DFT results

Within a learned potential, on slabs that it relaxed and DFT didn't, Ni2GeO4 (Fd-3m) is found to have a weighted surface energy ⟨γ⟩ from the Wulff construction (slabs optimised with an ML potential, not with DFT) of 1.97 J/m², a relative area of the predominant {hkl} family on the equilibrium crystal shape (ECS), from MLIP-optimized slabs without DFT reoptimization of 39 %, an equilibrium crystal shape (ECS) flatness (slabs relaxed by ML potential, not DFT) of 1, an elongation of the Wulff construction from slabs optimized with a machine learning interatomic potential but not with DFT of 1 and a Wulff shape sphericity (MLIP-relaxed slabs, no DFT relaxation) of 0.96.